Computed values

Q: What does r2SCAN give for a substitutional antimony impurity at the selenium site (Sb_Se) in palladium diselenide [Pa3̄] (1 in 16)?
A: The density of electronic states g(E) within roughly 0.4 eV on either side of the Fermi level is 0.531 states/eV per atom.

Task: estimate the AM05 result for BaNbO3 [P63/mmc].
Answer: density of electronic states g(E) within roughly 0.4 eV on either side of the Fermi level 0.228 states/eV per atom

Task: estimate the rVV10 result for W2Ta2S3Se5 [P3m1].
Answer: density of electronic states g(E) within roughly 0.4 eV on either side of the Fermi level 0.373 states/eV per atom

Q: What does PBE give for Sr₃CrN₃ [P6₃/m]?
A: The density of electronic states g(E) within roughly 0.4 eV on either side of the Fermi level is 0.267 states/eV per atom.

Task: estimate the LDA result for Co₄Cu₃Ag [P6̄m2].
Answer: density of electronic states g(E) within roughly 0.4 eV on either side of the Fermi level 1.113 states/eV per atom, spin polarization ratio near the Fermi energy -63.12 %, largest single-site spin moment (m_max) 1.484 Bohr magnetons and mixing energy relative to CoAg and CoCu in the P6̄m2 structure 24.11 meV per atom

Task: estimate the LDA result for Th2AsPTe2 [P-4m2].
Answer: density of electronic states g(E) within roughly 0.4 eV on either side of the Fermi level 0.281 states/eV per atom

Q: What does PBE give for a substitutional nickel impurity at the cobalt site (Ni_Co) in Fe₃Co [R3̄m] (20% Ni)?
A: The density of electronic states g(E) within roughly 0.4 eV on either side of the Fermi level is 0.768 states/eV per atom, the spin polarization ratio near the Fermi energy is -20.25 %, the net magnetic moment of the simulation cell (spin only) is 45.01 Bohr magnetons and the largest single-site spin moment (m_max) is 2.507 Bohr magnetons.

Task: estimate the LDA result for HfTa₃Se₈ [Pmmm].
Answer: density of electronic states g(E) within roughly 0.4 eV on either side of the Fermi level 0.480 states/eV per atom

Task: estimate the PBE result for tantalum diphosphide [I4/mmm].
Answer: density of electronic states g(E) within roughly 0.4 eV on either side of the Fermi level 0.386 states/eV per atom

Q: What does r2SCAN give for Si substituting for In in Mg5In [P-62m] (1 in 6)?
A: The density of electronic states g(E) within roughly 0.4 eV on either side of the Fermi level is 0.373 states/eV per atom.

Task: estimate the RPBE result for a neutral In vacancy (6-fold site) in CuIn5O8 [F-43m] (28-atom cell) (remark: doubtful).
Answer: density of electronic states g(E) within roughly 0.4 eV on either side of the Fermi level 0.452 states/eV per atom

Q: What does PBEsol give for Zn substituting for Pd in La3Pd3As4 [I-43d] (8.33% Zn)?
A: The density of electronic states g(E) within roughly 0.4 eV on either side of the Fermi level is 0.701 states/eV per atom.

Q: What does PBE give for a neutral vacancy on the magnesium sublattice (V_Mg) in MgAu₂SiO₄ [P3̄m1] (32-atom cell) (remark: doubtful: the average over energy may be far from the value at the Fermi level itself, and can even change the other way)?
A: The density of electronic states g(E) within roughly 0.4 eV on either side of the Fermi level is 0.655 states/eV per atom.

Task: estimate the LDA result for Li₃TlTe₃ [Pm3̄m] (remark: doubtful).
Answer: density of electronic states g(E) within roughly 0.4 eV on either side of the Fermi level 0.371 states/eV per atom

Q: What does revPBE+D3(BJ) give for Ag substituting for Cd in Cd2Al5 [I4/mmm] (1 in 10)?
A: The density of electronic states g(E) within roughly 0.4 eV on either side of the Fermi level is 0.363 states/eV per atom.

Q: What does SCAN give for GeSi3C3Sn [P3m1]?
A: The density of electronic states g(E) within roughly 0.4 eV on either side of the Fermi level is 0.124 states/eV per atom.

Q: What does LDA give for Si substituting for Ge in MgY2Ge2 [P4/mbm] (12.5% Si)?
A: The density of electronic states g(E) within roughly 0.4 eV on either side of the Fermi level is 0.334 states/eV per atom.

Q: What does rev-vdW-DF2 give for a substitutional arsenic impurity at the selenium site (As_Se) (site 2 of 3) in TaMoSSe₃ [P3m1] (under +1% of biaxial strain in the (0001) plane, 8.33% As)?
A: The density of electronic states g(E) within roughly 0.4 eV on either side of the Fermi level is 0.415 states/eV per atom.

Task: estimate the PBEsol result for chromium(III) tantalate [Cmmm].
Answer: density of electronic states g(E) within roughly 0.4 eV on either side of the Fermi level 0.137 states/eV per atom, spin polarization ratio near the Fermi energy 83.05 % and largest single-site spin moment (m_max) 2.743 Bohr magnetons

Task: estimate the PBE result for β-niobium subnitride.
Answer: density of electronic states g(E) within roughly 0.4 eV on either side of the Fermi level 0.416 states/eV per atom

Task: estimate the PBEsol result for a sheet of TaS2.
Answer: density of electronic states g(E) within roughly 0.4 eV on either side of the Fermi level 0.427 states/eV per atom

Q: What does r2SCAN give for a substitutional oxygen impurity at the carbon site (O_C) (next to 6 Ta) in HfTaAlC [P3̄m1] (1 in 8)?
A: The density of electronic states g(E) within roughly 0.4 eV on either side of the Fermi level is 0.335 states/eV per atom.

Q: What does PBE give for a neutral vacancy on the carbon sublattice (V_C) in Ti₂HfCN₂ [P3m1] (24-atom cell)?
A: The density of electronic states g(E) within roughly 0.4 eV on either side of the Fermi level is 0.374 states/eV per atom.

Task: estimate the LDA result for a substitutional antimony impurity at the silicon site (Sb_Si) in Ti₃Co₃GeSi₂ [P6̄2m] (16.7% Sb).
Answer: density of electronic states g(E) within roughly 0.4 eV on either side of the Fermi level 0.778 states/eV per atom

Q: What does r2SCAN give for a substitutional arsenic impurity at the silicon site (As_Si) in Li₂Si [R3̄m] (1 in 8)?
A: The density of electronic states g(E) within roughly 0.4 eV on either side of the Fermi level is 0.195 states/eV per atom.

Task: estimate the PBEsol result for a substitutional arsenic impurity at the silicon site (As_Si) (next to 4 Co) in Co₂NiSi₆ [P3̄m1] (4.17% As) (remark: doubtful).
Answer: density of electronic states g(E) within roughly 0.4 eV on either side of the Fermi level 0.215 states/eV per atom

Q: What does PW91 give for tantalum(IV) carbide [P6₃mc]?
A: The density of electronic states g(E) within roughly 0.4 eV on either side of the Fermi level is 0.367 states/eV per atom.

Task: estimate the revTPSS result for neutral hydrogen at an interstitial site (Hᵢ) in niobium(IV) selenide [P6₃/mmc] (24-atom cell) (remark: doubtful).
Answer: density of electronic states g(E) within roughly 0.4 eV on either side of the Fermi level 0.569 states/eV per atom

Task: estimate the PBEsol result for a substitutional phosphorus impurity at the nitrogen site (P_N) (site 6 of 6) in Hf₂ZrTa₃N₆ [P3m1] (1 in 24).
Answer: density of electronic states g(E) within roughly 0.4 eV on either side of the Fermi level 0.298 states/eV per atom

Task: estimate the PBEsol+SOC result for a substitutional phosphorus impurity at the nitrogen site (P_N) in TiTaCN [R3m] (25% P).
Answer: density of electronic states g(E) within roughly 0.4 eV on either side of the Fermi level 0.331 states/eV per atom

Task: estimate the r2SCAN result for the (100) surface of TiGeSi [Fdd2] (6.1 Å film).
Answer: density of electronic states g(E) within roughly 0.4 eV on either side of the Fermi level 0.676 states/eV per atom

Q: What does PBE give for a neutral vacancy on the yttrium sublattice (V_Y) in LaYB₄C₄ [P4/m] (40-atom cell)?
A: The density of electronic states g(E) within roughly 0.4 eV on either side of the Fermi level is 0.139 states/eV per atom.